Calculated properties

| Crystal | Symmetry | Method | D_calc [g cm⁻³] | Energy above the lowest-energy combination of other phases [meV per atom] | E_coh [eV per atom] | observed |
|---|---|---|---|---|---|---|
| Cu2SiTe3 | Cc | r2SCAN | 5.73 | 23 | 3.32 | Cu2SiTe3 (cubic or tetragonal): density = 5.47 g/cm³ (300 K) |